First-principles data

| crystal | case | functional | remark | Si 2p3/2 binding energy (referenced to the vacuum level of the adsorbate-free surface, calibrated to one measured line) [eV] | binding energy offset of the silicon 2p3/2 photoemission peak from the substrate's own peak [eV] |
|---|---|---|---|---|---|
| Si(100)-(2×1) with two H atoms per dimer, one at each end | surface Si atom (bonded to 3 Si, and to Si of the adsorbate; level with the adsorbate-free surface's top heavy atom) beside the adsorbed product of the step Si-H* + SiHCl3 → Si-SiHCl2* + HCl, coverage 0.85 per nm² | PBEsol ΔSCF on r2SCAN+rVV10 geometries | its lab check passed, but had no case like this; the product may have lower forms | 104.15 | 0.16 |
| dried a-SiO2 slab with a free OH coverage of 1.4 nm⁻² and strained Si exposed at the surface | surface Si atom (bonded to 4 O, and to Cl of the adsorbate; 1.5 Å below the adsorbate-free surface's top heavy atom) beside intact adsorbed AlMe2Cl, coverage 0.69 per nm² | HSE06 ΔSCF on r2SCAN+rVV10 geometries | its lab check passed, but had no case like this; one small patch, and a learned potential made the glass; the surface is metastable, as it has a lower form; at best metastable, as a reacted form is lower | 109.95 | 1.10 |